{"compound": "polar orthorhombic (Pca21) HfO2 with 75% Zr on the cation sites, the dopants filling adjacent cation planes in turn, normal to the b axis", "system": "Zr24Hf8O64 simulation cell under stress-free conditions, homogeneous 180° switching with the roles of the ferroelectric and spacer layers reversed", "method": "HSE06 on r2SCAN+rVV10 geometries", "remark": "not checked against measurements; may be too low, as this method's own top may lie elsewhere; another path to the same state is lower", "ferroelectric switching barrier [meV per formula unit]": 51.8}
{"compound": "La-doped wurtzite Al0.67Sc0.33N with La on 16.7% of cation sites", "system": "(0001) film, -1% biaxial strain, Al24Sc16La8N48 SQS cell, homogeneous polarization switching via the h-BN-like structure", "method": "DFT (PBEsol)", "remark": "not checked against measurements", "ferroelectric switching barrier [meV per formula unit]": 257.4, "total energy change on polarization reversal with the dopant configuration frozen [meV per formula unit]": 0.3, "spontaneous polarization P_s (half the switched charge along c) [μC/cm2]": 99.8}
{"compound": "Ti-alloyed polar Pca2₁ HfO2 with Ti on 6.25% of cation sites", "system": "(111)-oriented film at +2% epitaxial strain, biaxial, one Hf30Ti2O64 special quasirandom structure, uniform switching through the t-phase", "method": "DFT-LDA", "remark": "not checked against measurements; the tetragonal structure is distorted", "ferroelectric switching barrier [meV per formula unit]": 65.1, "total energy change on polarization reversal with the dopant configuration frozen [meV per formula unit]": 5.1, "spontaneous polarization P_s (half the switched charge along c) [μC/cm2]": 51.6}
{"compound": "polar o-HfO2 co-doped with cation-site Sc (3.12%) and anion-site F (1.56%)", "system": "no applied stress, one quasirandom Hf31ScO63F supercell, single-domain homogeneous reversal by way of the T phase (P4_2/nmc)", "method": "DFT (PBEsol)", "remark": "not checked against measurements", "ferroelectric switching barrier [meV per formula unit]": 80.3, "total energy change on polarization reversal with the dopant configuration frozen [meV per formula unit]": 3.3, "spontaneous polarization P_s (half the switched charge along c) [μC/cm2]": 53.1}
{"compound": "w-GaN with mutually compensating cation and nitrogen vacancies (4.17% and 4.17% of the respective sublattices)", "system": "σ = 0, Ga46N46 cell, uniform +P → layered hexagonal → −P switching", "method": "r2SCAN meta-GGA", "remark": "not checked against measurements", "ferroelectric switching barrier [meV per formula unit]": 376.1, "total energy change on polarization reversal with the dopant configuration frozen [meV per formula unit]": 0.0}
{"compound": "La,Nb-codoped polar orthorhombic ZrO2 (Pca2₁) with 6.25% La and 6.25% Nb on the cation sites", "system": "no applied stress, one quasirandom Zr28La2Nb2O64 supercell, single-domain homogeneous reversal by way of the T phase (P4_2/nmc)", "method": "HSE06 on r2SCAN+rVV10 geometries", "remark": "not checked against measurements; probably an upper bound", "ferroelectric switching barrier [meV per formula unit]": 20.6}
{"compound": "polar orthorhombic (Pca21) HfO2 with Ba on 3.12% of the cation sites and compensating vacancies on 1.56% of the O sites", "system": "(111) film at -1% biaxial strain, one quasi-random Hf31BaO63 cell, uniform polarization reversal with the polar and spacer layers swapping roles", "method": "r2SCAN meta-GGA", "remark": "not checked against measurements; the saddle didn't fully converge", "ferroelectric switching barrier [meV per formula unit]": 71.5}
{"compound": "polar orthorhombic (Pca21) HfO2 with Mg on 3.12% of the cation sites and compensating vacancies on 1.56% of the O sites", "system": "(111) film at 0% biaxial strain, one quasi-random Hf31MgO63 cell, uniform polarization reversal through the tetragonal structure", "method": "DFT (PBEsol)", "remark": "not checked against measurements; the tetragonal structure is distorted", "ferroelectric switching barrier [meV per formula unit]": 62.5, "total energy change on polarization reversal with the dopant configuration frozen [meV per formula unit]": 8.7, "spontaneous polarization P_s (half the switched charge along c) [μC/cm2]": 50.4}